{"formula": "tetragonal GaGe₂Sb", "sg": "I4̄2d, tetragonal", "xc": "r2SCAN+SOC", "calculated Eg [eV]": 0.00}
{"formula": "trigonal Cu₃Co₄Ge₂", "sg": "P3̄m1, trigonal", "xc": "HSE06", "calculated Eg [eV]": 0.00}
{"formula": "tetragonal TaVWRu", "sg": "P4mm, tetragonal", "case": "-1.5% strain applied along the [110] axis", "xc": "PBEsol", "calculated Eg [eV]": 0.00}
{"formula": "MgRhNiIn", "sg": "F-43m", "xc": "HSE06", "calculated Eg [eV]": 0.00}
{"formula": "orthorhombic Ta₂IrCo₅", "sg": "Amm2, orthorhombic", "xc": "PBEsol", "calculated Eg [eV]": 0.00}
{"formula": "MnInNO", "sg": "Pmc21", "case": "on the lattice of MgInNO", "xc": "TASK", "calculated Eg [eV]": 0.00}
{"formula": "BaNiF6", "sg": "R-3", "xc": "GW (G0W0@PBE)", "calculated Eg [eV]": 4.40}
{"formula": "Ta4Ni5Ir3", "sg": "C2/m", "xc": "PBEsol", "calculated Eg [eV]": 0.00}